Q: What does r²SCAN give for NiIrGe2 (P21/c) (-1.5% biaxial strain in the (001) plane)?
A: The average DOS within approximately ±0.4 eV of the Fermi level is 0.304 states/eV per atom, the strain energy is 5.122 meV per atom and the mean in-plane stress σ∥ (positive = tensile) is -3.798 GPa.

Task: estimate the GGA-PBEsol result for HfNb5CrN7 (I4mm).
Answer: average DOS within approximately ±0.4 eV of the Fermi level 0.442 states/eV per atom, spin polarization near EF 6.01 % and max. atomic spin moment ms 2.187 μB

Q: What does TM give for MgTl₂HfTe₄ (P4₂/mcm, No. 132)?
A: The average DOS within approximately ±0.4 eV of the Fermi level is 0.264 states/eV per atom and the relative energy vs. I4̄2m ordering is 74.49 meV per atom.

Q: What does SOGGA11 give for Ir₈Ni₃ (C2/m, No. 12) (pressure: 2.5 GPa)?
A: The average DOS within approximately ±0.4 eV of the Fermi level is 1.249 states/eV per atom.

Task: estimate the GGA-PBEsol result for Ti₃C₂Si (P6₃/mmc, No. 194) ([112̄0]–[0001] shear strain: +2.25%).
Answer: average DOS within approximately ±0.4 eV of the Fermi level 0.302 states/eV per atom, strain energy 2.939 meV per atom and shear stress σs 3.629 GPa

Task: estimate the mBEEF result for HfWO₄ (I4₁md, No. 109) (using the IrWO₄ cell parameters).
Answer: average DOS within approximately ±0.4 eV of the Fermi level 0.345 states/eV per atom

Task: estimate the vdW-DF-C09 result for Sc₃Ti₃Rh₄In₆ (Amm2, No. 38) (using the Hf₃Sc₃Rh₄In₆ cell parameters).
Answer: average DOS within approximately ±0.4 eV of the Fermi level 0.679 states/eV per atom

Task: estimate the vdW-DF3-opt2 result for Ru₅Ni₂Ge₄ (P3m1, No. 156).
Answer: average DOS within approximately ±0.4 eV of the Fermi level 0.786 states/eV per atom